Calculated properties

Within MACE-MPA-0 (machine-learned potential), HgZn3S3Se (No. 38) is found to have a formation enthalpy of -0.62 eV per atom.

Within r2SCAN, ordered Si0.5Ge0.125Sn0.375 (No. 146) is found to have a formation enthalpy of 0.32 eV per atom.

intermetallic Mo6RuAg (No. 200) was studied in HSE06, where its formation enthalpy equals 0.32 eV per atom.

strontium pyroniobate (Sr2Nb2O7) (No. 12) was studied in optB86b-vdW (remark: doubtful: it includes the strain energy of another functional's geometry), where its formation enthalpy equals -3.10 eV per atom.

ordered Ga0.8Al0.2As (No. 44) was studied in PBEsol, where its formation enthalpy equals -0.34 eV per atom.

Zr3S2Se3Te (No. 156) was studied in HSE06 (remark: doubtful: it includes the strain energy of another functional's geometry), where its formation enthalpy equals -1.51 eV per atom.

Rb2Li3I5 (C2/m) was studied in LDA (remark: doubtful: it includes the strain energy of another functional's geometry), where its formation enthalpy equals -1.62 eV per atom.

intermetallic VHg2 (No. 139) was studied in PBEsol, where its formation enthalpy equals 0.27 eV per atom.

Ba2LaPt3Sn3 (R32) was studied in PBEsol, where its formation enthalpy equals -0.79 eV per atom.

Within PET-OMAD-S (machine-learned potential), Hf3InN (hafnium indium nitride) (No. 63) is found to have a formation enthalpy of -0.97 eV per atom.

Within PBEsol, Ti4C2AsP (No. 187) is found to have a formation enthalpy of -1.05 eV per atom.

Within PET-OMat-S (machine-learned potential), InGaAlP3 (indium gallium aluminum phosphide) (No. 25) is found to have a formation enthalpy of -0.41 eV per atom.

Within LDA, SrPb5Te6 (strontium lead telluride) (No. 12) (remark: doubtful: it includes the strain energy of another functional's geometry) is found to have a formation enthalpy of -0.56 eV per atom.

Within PBEsol, TaWGeSi3 (P4mm) is found to have a formation enthalpy of -0.38 eV per atom.

Within SevenNet-0+D3(BJ) (machine-learned potential), Cd3PbSe3S (No. 8) is found to have a formation enthalpy of -0.53 eV per atom.

Within LDA, Pb3GeSn2 (No. 156) is found to have a formation enthalpy of 0.16 eV per atom.

Within HSE06, intermetallic Ca4La4IrRu (No. 139) is found to have a formation enthalpy of -0.26 eV per atom.

HgAgAsO4 (No. 82) was studied in MACE-MPA-0 (machine-learned potential), where its formation enthalpy equals -0.86 eV per atom.

Within r2SCAN, intermetallic K2MgCdBi2 (No. 115) is found to have a formation enthalpy of -0.53 eV per atom.

ordered GaP0.5Sb0.5 (No. 122) was studied in SCAN+rVV10, where its formation enthalpy equals -0.26 eV per atom.

Within r2SCAN, Zr2NbN (P63/mmc) is found to have a formation enthalpy of -0.86 eV per atom.

Zr4As3PTe2Se2 (No. 1) was studied in HSE06, where its formation enthalpy equals -1.14 eV per atom.

BaPt2Cu4 (I4/mmm) was studied in SCAN, where its formation enthalpy equals -0.22 eV per atom.

intermetallic NbTa2W3 (No. 10) was studied in r²SCAN+SOC, where its formation enthalpy equals -0.05 eV per atom.